DFT results

formula, symmetry, system, expt., functional, remark, result
orthorhombic Al3Ni5, No. 65, -, -, HSE06, -, mean density of states in a window of roughly ±0.2 eV centred on E_F 0.236 states/eV per atom
orthorhombic CuMo2Ni, No. 25, on the lattice of Mo2IrNi, -, PBEsol, -, mean density of states in a window of roughly ±0.2 eV centred on E_F 0.848 states/eV per atom; mean Fermi speed 2.990 10⁵ m/s; free-carrier plasma energy averaged over all directions 4.546 eV; ρ_0λ averaged over transport directions 10.21 10⁻¹⁶ Ω m²
orthorhombic BaCu2GeSe4, No. 23, -, -, rev-vdW-DF2, without LO-TO splitting, maximum zone-center phonon frequency (no LO-TO splitting) 274 cm-1
monoclinic SrN (strontium mononitride), No. 12, -, -, SOGGA, -, enthalpy of formation -0.60 eV per atom
orthorhombic InMg2, No. 59, -, -, AM05+SOC, doubtful: it includes the strain energy of another functional's geometry, enthalpy of formation -0.09 eV per atom
rhombohedral Cu2MgSe2, No. 166, -, -, PBEsol, -, elastic stiffness c33 177.0 GPa; elastic stiffness c44 25.48 GPa; Poisson's ratio (Voigt–Reuss–Hill average) 0.323; longitudinal wave velocity of the polycrystalline aggregate 4.513 km/s; aggregate shear-wave velocity V_S 2.306 km/s; elastic-constant Debye temperature T_D 295.3 K
GeSi3C4, P-4m2, -3% uniaxial strain along [001], -, PBEsol, without LO-TO splitting, maximum zone-center phonon frequency (no LO-TO splitting) 891 cm-1
heazlewoodite-type trinickel diselenide, -, -, "formation enthalpy -179.5 kJ/mol, or -0.3721 eV/atom (298.15 K, direct reaction calorimetry)", N12, -, enthalpy of formation -0.33 eV per atom